Calculated properties

r²SCAN+rVV10 gives the reaction Si-O + CH3OH → Si-OCH3 + H-O of one molecule with one Si-O bond in amorphous silicon oxycarbide with 9% C and no H (modelled as Si42C10O64) (at one 1.67 Å bond picked for a low transition state, with the attacked Si bonded to 4 O, and the leaving O to 2 Si at an angle of 158° to the bond) (remark: the glass is a bond-switching model; other bonds change too) a zero-point correction to the energy of the molecule beside the bond before it reacts (relative to the free gas and the empty glass) of 0.08 eV. r²SCAN+rVV10 predicts that the reaction Si-O + H2 → Si-H + H-O of one molecule with one Si-O bond in amorphous La2Si2O7 (at one 1.63 Å bond picked for a low transition state, with the attacked Si bonded to 4 O, and the leaving O to 1 Si and 2 La at angles of 99° and 124° to the bond) (remark: a learned potential made the glass; other bonds change too; includes a lasting rearrangement of the glass) has a zero-point correction to the energy of the molecule beside the bond before it reacts (relative to the free gas and the empty glass) of 0.15 eV and a zero-point correction to the reaction energy (from the free gas and the empty glass) of 0.24 eV. r²SCAN+rVV10 predicts that the reaction Si-O + H2S → Si-SH + H-O of one molecule with one Si-O bond in methylated silica glass (SiCOH) with equal numbers of methyl groups and Si atoms (simulation cell Si22C22O33H66) (at one 1.61 Å bond picked as typical, with the attacked Si bonded to 3 O and 1 C, and the leaving O to 2 Si at an angle of 149° to the bond) (remark: the glass is a bond-switching model) has a zero-point correction to the energy of the molecule beside the bond before it reacts (relative to the free gas and the empty glass) of 0.04 eV and a zero-point correction to the reaction energy (from the free gas and the empty glass) of 0.12 eV. r²SCAN+rVV10 gives the reaction La-O + NH3 → La-NH2 + H-O of one molecule with one La-O bond in amorphous La2Hf2O7 (at one 2.41 Å bond picked for a low transition state and for a low product, with the attacked La bonded to 6 O, and the leaving O to 1 Hf and 2 La at angles of 86° and 117° to the bond) (remark: a learned potential made the glass; other bonds change too; the energy may include a settling of the glass) a zero-point correction to the energy of the molecule beside the bond before it reacts (relative to the free gas and the empty glass) of 0.13 eV, a zero-point correction to the transition-state energy (relative to the free gas and the empty glass) of -0.03 eV and a zero-point correction to the reaction energy (from the free gas and the empty glass) of 0.06 eV. r²SCAN+rVV10 predicts that the reaction Si-O + H2S → Si-SH + H-O of one molecule with one Si-O bond in 7 at.% F-doped silica glass (SiOF) modeled as Si36F8O68 (at one 1.63 Å bond picked for a low transition state, with the attacked Si bonded to 4 O, and the leaving O to 2 Si at an angle of 132° to the bond) (remark: the glass is a bond-switching model) has a zero-point correction to the energy of the molecule beside the bond before it reacts (relative to the free gas and the empty glass) of 0.05 eV and a zero-point correction to the reaction energy (from the free gas and the empty glass) of 0.15 eV. r²SCAN+rVV10 predicts that the reaction Si-H + H2S → Si-SH + H2 of one molecule with one Si-H bond in hydrogenated amorphous silicon, with 10% H (modelled as H12Si108) (at one 1.49 Å bond picked for a low transition state, with the attacked Si bonded to 1 H and 3 Si, and the leaving H to 1 Si) (remark: a learned potential made the glass; some cells of the glass have a lower form) has a zero-point correction to the energy of the molecule beside the bond before it reacts (relative to the free gas and the empty glass) of 0.05 eV and a zero-point correction to the reaction energy (from the free gas and the empty glass, with the by-product removed to the gas) of -0.09 eV. r²SCAN+rVV10 gives the reaction Ti-O + CH3OH → Ti-OCH3 + H-O of one molecule with one Ti-O bond in non-crystalline TiO2 (at one 1.96 Å bond picked as typical, with the attacked Ti bonded to 6 O, and the leaving O to 3 Ti at angles of 99° and 102° to the bond) (remark: a learned potential made the glass; other bonds change too) a zero-point correction to the energy of the molecule beside the bond before it reacts (relative to the free gas and the empty glass) of 0.12 eV. r²SCAN+rVV10 gives the reaction Si-O + HF → Si-F + H-O of one molecule with one Si-O bond in non-crystalline CaMgSi2O6 (at one 1.65 Å bond picked as typical, with the attacked Si bonded to 4 O, and the leaving O to 2 Si at an angle of 121° to the bond) (remark: a learned potential made the glass; other bonds change too) a zero-point correction to the energy of the molecule beside the bond before it reacts (relative to the free gas and the empty glass) of 0.06 eV and a zero-point correction to the reaction energy (from the free gas and the empty glass) of 0.12 eV. r²SCAN+rVV10 gives the reaction Te-O + H2O → Te-OH + H-O of one molecule with one Te-O bond in non-crystalline TeO2 (at one 2.02 Å bond picked as typical, with the attacked Te bonded to 4 O, and the leaving O to 2 Te at an angle of 119° to the bond) (remark: a learned potential made the glass) a zero-point correction to the energy of the molecule beside the bond before it reacts (relative to the free gas and the empty glass) of 0.09 eV.